Calculated properties

TaNb$_{3}$O$_{8}$(010) slab (Cmmm), 7.0 Å film by DFT-PBE => electronic DOS in a window of about ±0.2 eV centered on the Fermi energy 0.588 states/eV per atom